Relaxed structures from a DFT study of these cases:
- a Si dangling bond (backed by three Si, a centre of the Pb family) with added O near the interface of SiO2 on Si(001) (model 3)
- a Si dangling bond (backed by three Si, a centre of the Pb family) near the interface of SiO2 on Si(001) (model 3)

They can include metastable forms and reference structures, such as a clean host or a free molecule. Learned potentials proposed many of the starting structures, and made any amorphous part.

A periodic cell (H5O70Si133, charge -1), relaxed in r2SCAN:
208
Lattice="10.8886 0 0 0 10.8886 0 0.5359 0.1607 30.0152" pbc="T T T"
O 2.813 8.183 0.144
O 8.318 2.7 0.232
Si 4.399 4.104 0.634
Si 1.658 7.092 0.602
Si 3.93 9.306 0.623
Si 1.291 1.273 0.712
Si 9.142 9.098 0.735
Si 7.246 1.561 0.767
Si 9.437 3.766 0.819
Si 7.454 7.374 0.756
Si 2.817 5.403 1.846
Si 5.578 8.2 1.933
Si 2.832 0.024 1.968
Si 8.326 5.513 1.955
Si 0.091 8.203 1.962
Si 5.676 2.768 2.054
Si 8.297 10.84 2.089
Si 0.042 2.606 2.166
Si 4.229 1.376 3.323
Si 1.486 4.074 3.314
Si 4.223 6.755 3.257
Si 1.456 9.561 3.345
Si 6.987 4.16 3.394
Si 9.714 6.783 3.368
Si 6.84 9.557 3.401
Si 9.629 1.259 3.514
Si 2.853 8.143 4.632
Si 2.853 2.725 4.684
Si 0.16 5.422 4.728
Si 5.559 5.462 4.721
Si 8.278 8.158 4.683
Si 5.531 0.03 4.759
Si 8.291 2.731 4.755
Si 0.144 10.842 4.815
Si 1.503 1.372 6.095
Si 6.913 1.382 6.103
Si 4.205 4.078 6.065
Si 9.679 4.069 6.097
Si 1.518 6.802 6.058
Si 6.931 6.817 6.082
Si 4.175 9.506 6.059
Si 9.629 9.486 6.103
Si 5.557 2.735 7.447
Si 2.855 5.435 7.435
Si 8.299 5.436 7.43
Si 11.015 8.132 7.428
Si 5.559 8.177 7.439
Si 2.839 10.871 7.437
Si 8.281 10.888 7.444
Si 0.135 2.715 7.47
Si 9.645 1.348 8.821
Si 4.202 1.355 8.781
Si 1.493 4.086 8.82
Si 6.937 4.083 8.801
Si 4.216 6.788 8.802
Si 9.668 6.781 8.8
Si 1.467 9.509 8.791
Si 6.914 9.543 8.813
Si 2.832 8.143 10.14
Si 8.291 8.147 10.129
Si 2.859 2.705 10.152
Si 8.279 2.721 10.178
Si 5.59 5.438 10.169
Si 11.021 5.441 10.189
Si 5.553 10.924 10.165
Si 10.998 10.854 10.167
Si 1.498 1.328 11.494
Si 4.231 4.058 11.514
Si 9.647 4.084 11.538
Si 6.959 6.802 11.528
Si 4.193 9.518 11.47
Si 9.62 9.488 11.52
Si 6.89 1.397 11.561
Si 1.495 6.806 11.561
Si 11.028 2.691 12.826
Si 5.586 8.205 12.817
Si 8.227 10.845 12.842
Si 2.913 5.431 12.869
Si 8.296 5.446 12.934
Si 10.971 8.144 12.917
Si 2.824 10.819 12.854
Si 5.538 2.755 12.981
Si 9.617 1.316 14.111
Si 4.201 1.225 14.226
Si 1.528 4.046 14.164
Si 4.28 6.863 14.19
Si 9.658 6.778 14.35
Si 1.445 9.502 14.255
Si 6.875 9.523 14.277
Si 6.904 4.186 14.363
Si 2.904 2.659 15.513
Si 8.322 2.695 15.497
Si 2.844 8.121 15.516
Si 10.955 10.905 15.547
Si 11.07 5.32 15.591
Si 5.784 5.857 15.704
Si 8.287 8.224 15.652
Si 5.502 10.829 15.712
O 4.172 3.455 16.138
Si 10.079 3.55 16.758
Si 1.762 6.519 16.849
Si 7.184 1.184 16.869
O 2.124 2.257 16.885
Si 9.384 9.827 16.894
Si 0.618 1.673 17.045
Si 3.772 9.673 16.984
Si 4.341 4.769 17.067
Si 6.911 7.24 17.273
O 2.921 5.488 17.417
O 8.283 10.952 17.408
O 2.574 10.526 17.523
O 6.665 2.11 18.126
H 9.733 3.949 18.138
O 1.051 7.219 18.14
O 9.966 9.049 18.227
O 5.055 4.281 18.436
Si 5.297 8.615 18.392
O 11.083 1.152 18.52
Si 6.356 3.467 18.947
O 9.561 6.488 18.938
Si 10.622 7.727 18.908
O 7.628 4.483 18.962
Si 7.991 6.074 19.131
O 5.947 9.87 19.269
O 4.788 7.538 19.555
Si 10.933 1.23 20.105
O 5.975 3.03 20.445
O 11.07 8.148 20.411
O 9.354 1.207 20.546
O 0.741 2.595 20.594
O 7.731 6.374 20.732
Si 5.655 10.407 20.767
O 0.72 10.794 20.767
O 4.657 0.781 20.875
O 3.337 3.019 20.976
Si 4.581 7.67 21.155
Si 4.767 2.345 21.262
O 1.616 4.96 21.382
Si 10.958 9.442 21.37
O 7.058 10.894 21.39
Si 1.837 3.339 21.503
O 3.053 7.271 21.511
Si 8.618 0.253 21.636
O 4.961 9.188 21.596
O 9.376 9.711 21.644
O 5.519 6.661 22.001
Si 7.03 6.129 22.172
Si 2.34 6.065 22.312
O 7.028 4.57 22.649
O 5.209 2.565 22.812
O 0.802 9.147 22.776
O 1.58 2.791 23.004
O 8.763 0.946 23.087
O 3.478 5.239 23.122
O 1.335 6.668 23.424
O 7.727 6.985 23.366
Si 6.233 3.53 23.614
H 2.049 3.193 23.742
Si 0.681 8.048 23.944
O 10.039 7.747 24.288
Si 8.089 1.208 24.516
O 7.229 2.579 24.464
O 5.378 4.41 24.679
Si 3.934 5.121 24.652
Si 8.592 7.226 24.706
O 7.164 10.813 24.933
O 2.781 4.18 25.313
O 4.018 6.574 25.344
O 1.394 8.597 25.273
O 8.721 5.819 25.521
O 9.306 1.416 25.564
O 7.96 8.373 25.674
O 5.437 8.818 25.724
Si 6.879 9.554 25.922
H 2.833 10.598 25.855
O 0.757 2.683 26.144
Si 4.536 7.657 26.429
Si 2.15 9.434 26.427
Si 2.036 3.558 26.601
Si 10.16 2.233 26.653
O 9.366 3.614 26.989
Si 8.966 5.189 26.991
O 3.254 8.411 27.075
O 3.102 2.606 27.353
O 5.277 4.141 27.421
O 6.924 10.169 27.429
O 5.395 6.824 27.535
O 1.085 9.957 27.533
O 1.618 4.785 27.56
O 5.365 1.434 27.733
O 10.172 6.033 27.704
O 7.594 5.346 27.826
O 10.373 1.205 27.897
Si 4.559 2.806 28.017
Si 6.012 5.433 28.098
Si 6.144 0.221 28.49
Si 0.575 5.52 28.548
Si 11.03 10.764 28.57
O 9.916 9.743 29.173
O 1.378 6.713 29.285
H 7.702 7.299 29.337
O 5.087 10.183 29.297
O 7.204 0.922 29.48
O 4.418 3.095 29.605
O 10.917 4.429 29.6
H 2.345 2.378 29.734
O 5.758 5.346 29.704
O 0.977 0.312 29.88

A periodic cell (H5O70Si133, charge +1), relaxed in r2SCAN:
208
Lattice="10.8886 0 0 0 10.8886 0 0.5359 0.1607 30.0152" pbc="T T T"
O 2.8 8.196 0.139
O 8.308 2.712 0.234
Si 4.385 4.116 0.626
Si 1.641 7.107 0.585
Si 3.924 9.316 0.607
Si 1.277 1.289 0.701
Si 9.128 9.109 0.732
Si 7.238 1.57 0.76
Si 9.423 3.783 0.814
Si 7.439 7.386 0.755
Si 2.802 5.42 1.838
Si 5.563 8.214 1.934
Si 2.825 0.041 1.952
Si 5.665 2.78 2.046
Si 8.31 5.527 1.954
Si 0.078 8.216 1.955
Si 8.288 10.854 2.09
Si 10.919 2.624 2.161
Si 4.214 1.394 3.314
Si 1.47 4.096 3.31
Si 4.204 6.771 3.255
Si 1.444 9.579 3.332
Si 6.97 4.175 3.389
Si 9.699 6.801 3.364
Si 6.824 9.575 3.399
Si 9.617 1.279 3.512
Si 2.836 8.164 4.628
Si 2.839 2.745 4.677
Si 0.142 5.443 4.727
Si 5.542 5.478 4.717
Si 8.262 8.176 4.679
Si 5.514 0.051 4.755
Si 8.276 2.752 4.754
Si 0.135 10.857 4.81
Si 1.491 1.392 6.088
Si 6.895 1.404 6.1
Si 4.189 4.097 6.064
Si 9.658 4.095 6.098
Si 1.498 6.826 6.055
Si 6.912 6.837 6.077
Si 4.156 9.531 6.057
Si 9.611 9.506 6.099
Si 2.836 5.457 7.429
Si 8.276 5.462 7.435
Si 5.54 8.199 7.431
Si 10.996 8.156 7.429
Si 2.828 10.903 7.443
Si 8.261 10.908 7.44
Si 11.005 2.73 7.459
Si 5.543 2.758 7.451
Si 4.198 1.382 8.799
Si 9.62 1.375 8.815
Si 1.475 4.097 8.806
Si 6.914 4.108 8.811
Si 4.193 6.818 8.794
Si 9.645 6.81 8.806
Si 1.444 9.546 8.786
Si 6.891 9.563 8.808
Si 2.81 8.182 10.128
Si 8.265 8.183 10.137
Si 2.843 2.738 10.161
Si 8.259 2.741 10.186
Si 10.997 5.441 10.169
Si 5.561 5.473 10.171
Si 5.548 10.94 10.184
Si 10.974 10.891 10.167
Si 1.481 1.359 11.497
Si 4.2 4.106 11.53
Si 9.628 4.1 11.546
Si 1.462 6.822 11.509
Si 6.932 6.831 11.529
Si 4.166 9.546 11.478
Si 9.591 9.541 11.526
Si 6.89 1.413 11.589
Si 5.567 8.239 12.822
Si 11.04 2.741 12.852
Si 2.883 5.522 12.871
Si 8.267 5.458 12.929
Si 10.922 8.125 12.851
Si 2.786 10.843 12.865
Si 8.253 10.907 12.923
Si 5.507 2.776 12.97
Si 4.128 1.306 14.23
Si 9.727 1.353 14.211
Si 1.514 4.135 14.175
Si 4.276 6.903 14.219
Si 1.389 9.443 14.184
Si 6.886 4.18 14.347
Si 9.589 6.832 14.327
Si 6.851 9.55 14.283
Si 2.781 2.711 15.534
Si 8.296 2.692 15.54
Si 2.81 8.166 15.528
Si 11.066 5.478 15.618
Si 10.903 10.712 15.574
Si 5.695 5.76 15.712
Si 8.174 8.19 15.686
Si 5.487 10.918 15.67
O 3.946 3.299 16.501
O 1.677 2.201 16.639
Si 9.903 3.836 16.718
Si 7.164 1.173 16.92
Si 1.786 6.593 16.941
Si 3.851 9.722 16.913
Si 9.287 9.746 16.944
Si 1.333 0.715 17.221
Si 4.292 4.727 17.171
Si 6.826 7.149 17.288
O 8.253 10.938 17.437
O 2.922 5.553 17.515
O 2.704 10.762 17.536
O 6.615 2.101 18.143
H 10.348 3.403 18.058
O 1.06 7.319 18.199
O 9.902 9.025 18.289
Si 5.263 8.602 18.404
O 0.414 0.932 18.529
O 5.146 4.374 18.501
O 7.759 4.407 18.863
O 9.579 6.436 18.892
Si 6.41 3.473 18.974
Si 10.591 7.718 18.976
Si 8.014 6.018 19.135
O 5.937 9.855 19.232
O 4.667 7.569 19.533
Si 11.067 1.115 20.121
O 9.476 1.122 20.492
O 0.867 2.51 20.528
O 6.067 3.048 20.475
O 11.009 8.104 20.483
O 7.752 6.278 20.722
O 4.744 0.788 20.848
Si 5.708 10.389 20.755
O 0.829 10.696 20.836
O 3.425 3.015 20.94
Si 4.554 7.665 21.158
Si 4.845 2.345 21.28
O 7.149 10.837 21.292
O 1.663 4.915 21.362
Si 1.915 3.297 21.477
O 3.037 7.264 21.544
Si 11.005 9.388 21.482
Si 8.682 0.258 21.634
O 4.993 9.177 21.572
O 9.449 9.73 21.775
O 5.526 6.63 21.912
Si 7.024 6.098 22.178
Si 2.358 6.017 22.33
O 7.026 4.554 22.674
O 5.257 2.536 22.83
O 0.877 9.056 22.852
O 8.723 1.055 23.026
O 1.653 2.718 22.959
O 3.522 5.211 23.111
O 7.686 6.99 23.352
O 1.34 6.568 23.45
H 2.05 3.136 23.73
Si 6.248 3.519 23.664
Si 0.684 7.938 24.003
O 10.02 7.657 24.231
Si 8.109 1.218 24.507
O 7.241 2.586 24.525
O 5.377 4.396 24.705
Si 3.938 5.118 24.664
Si 8.567 7.199 24.7
O 7.206 10.799 24.887
O 2.767 4.193 25.306
O 4.032 6.586 25.32
O 1.333 8.447 25.373
O 9.355 1.395 25.519
O 8.662 5.791 25.513
O 7.983 8.374 25.657
O 5.461 8.82 25.698
H 2.743 10.52 25.752
Si 6.9 9.558 25.9
O 0.763 2.69 26.134
Si 4.561 7.663 26.415
Si 2.126 9.378 26.436
Si 10.171 2.222 26.635
Si 2.039 3.562 26.603
O 9.352 3.588 26.966
Si 8.954 5.165 26.981
O 3.286 8.416 27.074
O 3.11 2.604 27.338
O 5.278 4.144 27.424
O 6.935 10.191 27.399
O 5.425 6.824 27.51
O 1.631 4.779 27.577
O 1.103 9.941 27.56
O 5.368 1.439 27.737
O 10.177 6.015 27.656
O 10.378 1.192 27.877
O 7.606 5.327 27.853
Si 4.559 2.809 28.015
Si 6.019 5.433 28.098
Si 6.152 0.222 28.477
Si 0.568 5.527 28.533
Si 11.029 10.758 28.57
O 9.906 9.746 29.172
O 1.358 6.731 29.272
H 7.684 7.31 29.338
O 5.102 10.172 29.283
O 7.207 0.916 29.48
O 4.404 3.102 29.605
O 10.895 4.455 29.597
H 2.321 2.392 29.717
O 5.742 5.363 29.703
O 0.955 0.32 29.891

A periodic cell (H5O70Si133, charge +1), relaxed in r2SCAN:
208
Lattice="10.8886 0 0 0 10.8886 0 0.5359 0.1607 30.0152" pbc="T T T"
O 2.796 8.205 0.142
O 8.308 2.715 0.238
Si 4.38 4.117 0.63
Si 1.638 7.114 0.587
Si 3.923 9.325 0.604
Si 1.271 1.306 0.71
Si 9.125 9.112 0.735
Si 7.237 1.573 0.761
Si 9.418 3.791 0.817
Si 7.433 7.394 0.759
Si 2.796 5.424 1.84
Si 5.558 8.223 1.936
Si 2.821 0.05 1.952
Si 5.661 2.782 2.048
Si 8.305 5.534 1.957
Si 0.074 8.22 1.959
Si 8.284 10.857 2.091
Si 10.916 2.639 2.17
Si 4.208 1.401 3.32
Si 1.465 4.107 3.321
Si 4.197 6.779 3.254
Si 1.439 9.587 3.331
Si 6.963 4.181 3.389
Si 9.693 6.807 3.369
Si 6.819 9.582 3.403
Si 9.61 1.286 3.511
Si 2.828 8.172 4.628
Si 2.835 2.754 4.687
Si 0.135 5.453 4.736
Si 5.534 5.485 4.715
Si 8.256 8.184 4.686
Si 5.508 0.058 4.761
Si 8.268 2.757 4.754
Si 0.126 10.864 4.806
Si 1.479 1.393 6.087
Si 6.888 1.414 6.106
Si 4.184 4.114 6.071
Si 9.648 4.099 6.099
Si 1.492 6.838 6.062
Si 6.902 6.842 6.077
Si 4.145 9.537 6.059
Si 9.606 9.516 6.104
Si 2.833 5.478 7.442
Si 8.261 5.463 7.436
Si 5.528 8.203 7.431
Si 10.99 8.166 7.437
Si 2.808 10.9 7.444
Si 8.258 10.919 7.445
Si 10.999 2.736 7.456
Si 5.533 2.768 7.455
Si 4.168 1.394 8.784
Si 9.622 1.384 8.82
Si 1.471 4.104 8.799
Si 6.901 4.116 8.824
Si 4.185 6.842 8.819
Si 9.634 6.811 8.797
Si 1.438 9.54 8.81
Si 6.876 9.572 8.799
Si 8.247 8.181 10.119
Si 5.513 0.06 10.152
Si 2.827 2.747 10.166
Si 8.262 2.751 10.189
Si 10.994 5.446 10.156
Si 5.539 5.477 10.189
Si 2.808 8.197 10.185
Si 10.976 10.903 10.18
Si 1.48 1.374 11.524
Si 6.847 1.419 11.535
Si 9.645 4.113 11.544
Si 1.46 6.784 11.533
Si 6.918 6.842 11.527
Si 9.576 9.534 11.498
Si 4.153 9.611 11.524
Si 4.17 4.109 11.554
Si 10.922 8.128 12.818
Si 5.54 8.244 12.818
Si 8.156 10.87 12.838
Si 11.02 2.734 12.875
Si 8.285 5.479 12.906
Si 5.523 2.792 12.956
Si 2.829 5.454 12.955
Si 2.815 10.946 12.956
Si 9.587 1.328 14.083
Si 1.385 9.46 14.137
Si 4.242 6.911 14.205
Si 1.498 4.001 14.334
Si 6.904 4.194 14.301
Si 9.608 6.846 14.3
Si 6.834 9.538 14.282
Si 4.19 1.437 14.365
Si 10.855 10.788 15.419
Si 8.255 2.674 15.514
Si 2.781 8.194 15.52
Si 11.044 5.498 15.624
Si 5.727 5.783 15.641
Si 8.233 8.225 15.662
Si 5.509 10.904 15.707
Si 3.063 2.947 15.818
O 1.038 0.95 16.091
Si 9.877 3.827 16.647
Si 4.212 4.65 16.891
Si 1.792 6.602 16.935
Si 3.888 9.665 16.942
Si 9.387 9.774 16.943
Si 7.208 1.126 16.954
O 2.603 2.362 17.327
Si 6.872 7.144 17.251
Si 1.776 0.988 17.527
O 2.983 5.605 17.451
O 8.325 10.925 17.457
O 2.78 10.622 17.732
H 10.449 3.258 17.89
O 6.717 1.996 18.237
O 5.072 4.086 18.156
O 1.088 7.261 18.238
O 9.98 9.014 18.272
Si 5.319 8.55 18.395
O 0.603 1.011 18.623
O 7.681 4.421 18.791
Si 6.36 3.437 18.877
O 9.578 6.432 18.905
Si 10.617 7.696 18.989
Si 8.005 6.012 19.107
O 5.972 9.832 19.201
O 4.74 7.529 19.544
Si 11.082 1.129 20.19
O 9.471 1.076 20.449
O 5.935 3.197 20.398
O 11.025 8.096 20.495
O 4.769 0.835 20.736
O 0.772 2.542 20.678
O 7.724 6.258 20.692
Si 5.706 10.413 20.702
O 0.823 10.7 20.899
O 3.346 2.982 20.983
Si 4.81 2.378 21.233
Si 4.574 7.688 21.16
O 7.136 10.847 21.28
O 1.65 4.941 21.412
O 3.058 7.272 21.538
O 4.955 9.228 21.527
Si 10.993 9.373 21.501
Si 8.676 0.234 21.609
Si 1.871 3.324 21.568
O 9.425 9.696 21.756
O 5.555 6.701 21.966
Si 7.038 6.106 22.171
Si 2.387 6.039 22.351
O 7.017 4.561 22.661
O 5.284 2.522 22.771
O 0.85 9.051 22.879
O 8.749 1.033 23
O 1.639 2.781 23.065
O 3.558 5.22 23.111
O 7.755 6.976 23.331
O 1.407 6.595 23.5
Si 6.253 3.502 23.633
H 2.049 3.215 23.821
Si 0.708 7.944 24.045
O 10.062 7.612 24.301
Si 8.132 1.208 24.481
O 7.256 2.569 24.482
O 5.377 4.346 24.699
Si 3.962 5.111 24.667
Si 8.585 7.18 24.711
O 7.233 10.791 24.876
O 2.771 4.213 25.312
O 4.077 6.573 25.33
O 1.361 8.492 25.395
O 9.377 1.401 25.492
O 8.633 5.772 25.526
O 7.991 8.366 25.649
O 5.474 8.823 25.696
H 2.796 10.541 25.815
Si 6.916 9.557 25.895
O 0.773 2.7 26.143
Si 4.59 7.66 26.422
Si 2.165 9.392 26.473
Si 10.181 2.217 26.625
Si 2.05 3.57 26.611
O 9.352 3.574 26.969
Si 8.955 5.151 26.99
O 3.314 8.403 27.088
O 3.126 2.608 27.331
O 5.291 4.153 27.429
O 6.946 10.195 27.393
O 5.463 6.831 27.518
O 1.649 4.779 27.596
O 10.189 6.006 27.64
O 1.142 9.942 27.604
O 5.381 1.444 27.734
O 10.382 1.176 27.858
O 7.624 5.311 27.888
Si 4.572 2.814 28.014
Si 6.036 5.434 28.113
Si 6.16 0.224 28.473
Si 0.572 5.53 28.535
Si 11.034 10.76 28.581
O 9.91 9.743 29.174
O 1.353 6.74 29.273
H 7.677 7.32 29.341
O 5.106 10.175 29.278
O 7.213 0.916 29.479
O 4.408 3.104 29.603
O 10.889 4.464 29.6
H 2.317 2.401 29.719
O 5.74 5.367 29.714
O 0.928 0.345 29.912

A periodic cell (H5O70Si133, net moment 1 μB), relaxed in r2SCAN:
208
Lattice="10.8886 0 0 0 10.8886 0 0.5359 0.1607 30.0152" pbc="T T T"
O 2.812 8.192 0.146
O 8.319 2.706 0.239
Si 4.397 4.111 0.626
Si 1.655 7.101 0.598
Si 3.931 9.315 0.621
Si 1.286 1.288 0.71
Si 9.14 9.102 0.738
Si 7.247 1.565 0.766
Si 9.434 3.777 0.824
Si 7.452 7.38 0.762
Si 2.817 5.412 1.843
Si 5.577 8.211 1.938
Si 2.83 0.035 1.964
Si 5.674 2.774 2.05
Si 8.324 5.521 1.963
Si 0.091 8.209 1.963
Si 8.298 10.847 2.091
Si 0.044 2.621 2.17
Si 4.228 1.387 3.324
Si 1.489 4.088 3.319
Si 4.222 6.763 3.258
Si 1.457 9.568 3.343
Si 6.984 4.165 3.394
Si 9.716 6.791 3.373
Si 6.841 9.566 3.406
Si 9.631 1.268 3.513
Si 2.854 8.154 4.633
Si 2.857 2.739 4.69
Si 0.164 5.434 4.735
Si 5.559 5.47 4.719
Si 8.281 8.168 4.689
Si 5.533 0.042 4.762
Si 8.293 2.739 4.756
Si 0.145 10.848 4.812
Si 1.505 1.376 6.089
Si 6.917 1.393 6.109
Si 4.212 4.095 6.074
Si 9.683 4.076 6.098
Si 1.523 6.815 6.065
Si 6.931 6.823 6.081
Si 4.177 9.517 6.061
Si 9.633 9.496 6.109
Si 8.3 5.442 7.428
Si 2.865 5.457 7.448
Si 0.133 8.145 7.437
Si 5.561 8.185 7.437
Si 2.84 10.884 7.439
Si 0.142 2.716 7.465
Si 5.564 2.749 7.455
Si 8.288 10.899 7.452
Si 4.202 1.371 8.783
Si 9.655 1.36 8.831
Si 1.509 4.08 8.808
Si 6.946 4.095 8.813
Si 4.223 6.818 8.825
Si 9.67 6.783 8.794
Si 1.475 9.524 8.801
Si 6.914 9.548 8.809
Si 8.291 8.151 10.121
Si 2.874 2.723 10.171
Si 8.291 2.732 10.194
Si 11.027 5.422 10.158
Si 5.598 5.453 10.18
Si 2.842 8.184 10.176
Si 5.547 10.93 10.156
Si 11.019 10.875 10.181
Si 1.519 1.352 11.523
Si 6.877 1.397 11.547
Si 4.246 4.081 11.541
Si 9.68 4.085 11.55
Si 1.502 6.77 11.519
Si 6.965 6.815 11.536
Si 9.626 9.494 11.497
Si 4.192 9.587 11.525
Si 10.962 8.085 12.837
Si 5.583 8.224 12.82
Si 8.216 10.845 12.811
Si 11.061 2.706 12.869
Si 2.906 5.445 12.891
Si 8.324 5.453 12.924
Si 5.564 2.764 12.996
Si 2.854 10.92 12.957
Si 9.6 1.307 14.075
Si 1.437 9.429 14.138
Si 1.568 4.052 14.235
Si 4.281 6.889 14.199
Si 6.978 4.149 14.347
Si 9.668 6.786 14.338
Si 6.885 9.533 14.262
Si 4.2 1.402 14.399
Si 10.9 10.757 15.395
Si 8.394 2.678 15.543
Si 2.82 8.156 15.531
Si 11.105 5.384 15.602
Si 5.76 5.747 15.642
Si 8.281 8.216 15.642
Si 5.596 10.905 15.709
Si 3.047 2.969 15.773
O 1.08 0.915 16.066
Si 10.127 3.638 16.8
Si 7.279 1.164 16.94
Si 4.217 4.627 16.875
Si 1.789 6.558 16.904
Si 3.917 9.699 16.909
Si 9.423 9.776 16.925
Si 6.922 7.125 17.218
Si 0.841 1.991 17.253
O 2.338 2.626 17.265
O 3.018 5.61 17.436
O 8.356 10.916 17.45
O 3.079 10.42 18.021
O 6.767 2.009 18.241
O 5.016 4.014 18.152
H 9.707 4.031 18.158
O 1.065 7.192 18.214
O 9.995 9.007 18.254
Si 5.399 8.535 18.392
O 11.163 1.187 18.534
Si 6.312 3.416 18.895
O 7.549 4.478 18.905
O 9.542 6.458 18.947
Si 10.621 7.685 18.966
Si 7.975 6.039 19.139
O 5.987 9.823 19.218
O 4.769 7.516 19.512
Si 10.919 1.212 20.127
O 5.853 3.143 20.403
O 9.328 1.159 20.498
O 11.037 8.109 20.469
O 0.673 2.587 20.652
O 7.699 6.343 20.722
Si 5.637 10.41 20.705
O 4.676 0.807 20.764
O 0.698 10.763 20.761
O 3.261 2.975 21.016
Si 4.54 7.672 21.123
Si 4.72 2.352 21.237
O 7.038 10.861 21.349
O 1.575 4.955 21.397
Si 10.939 9.427 21.406
O 3.019 7.254 21.462
O 4.898 9.207 21.512
Si 8.592 0.235 21.621
Si 1.776 3.334 21.555
O 9.357 9.698 21.663
O 5.498 6.692 21.971
Si 6.993 6.122 22.173
Si 2.32 6.063 22.308
O 6.976 4.564 22.635
O 5.21 2.525 22.776
O 0.795 9.159 22.807
O 8.725 0.964 23.05
O 1.51 2.811 23.058
O 3.472 5.246 23.103
O 1.343 6.681 23.429
O 7.694 6.974 23.36
Si 6.202 3.506 23.603
H 1.964 3.221 23.801
Si 0.663 8.044 23.963
O 10.015 7.722 24.251
Si 8.082 1.21 24.501
O 7.211 2.574 24.454
Si 3.912 5.122 24.643
O 5.335 4.37 24.665
Si 8.572 7.214 24.699
O 7.171 10.808 24.921
O 2.74 4.205 25.303
O 4.03 6.576 25.325
O 1.345 8.578 25.31
O 9.314 1.427 25.527
O 8.702 5.809 25.513
O 7.955 8.369 25.664
O 5.435 8.824 25.717
H 2.81 10.578 25.83
Si 6.878 9.555 25.917
O 0.753 2.687 26.154
Si 4.538 7.658 26.42
Si 2.137 9.425 26.436
Si 10.152 2.231 26.641
Si 2.032 3.564 26.605
O 9.351 3.607 26.982
Si 8.963 5.186 26.986
O 3.25 8.402 27.066
O 3.117 2.613 27.329
O 5.292 4.145 27.416
O 6.927 10.174 27.421
O 5.398 6.826 27.524
O 1.631 4.781 27.582
O 1.097 9.963 27.557
O 5.372 1.438 27.732
O 10.182 6.027 27.68
O 7.603 5.357 27.835
O 10.351 1.192 27.878
Si 4.568 2.812 28.008
Si 6.018 5.439 28.096
Si 6.15 0.224 28.486
Si 0.575 5.527 28.547
Si 11.021 10.769 28.573
O 9.912 9.742 29.177
O 1.371 6.726 29.284
H 7.701 7.302 29.345
O 5.094 10.185 29.296
O 7.209 0.922 29.481
O 4.415 3.104 29.596
O 10.905 4.447 29.604
H 2.344 2.387 29.729
O 5.755 5.356 29.702
O 0.95 0.337 29.888
